Calculated properties

[SCAN] Hg4O2TeS (Cm) (remark: doubtful: it includes the strain energy of another functional's geometry): ΔH_f = -0.14 eV atom⁻¹